Simulation summary

compound, case, theory, calculated energy gap [eV], experiment
wurtzite silicon carbide, "+6.75% shear, axes [11-20] and [1-100]", DD-RSH-CAM, 2.94, "unstrained SiC (2H, P63mc): band gap 3.2 eV"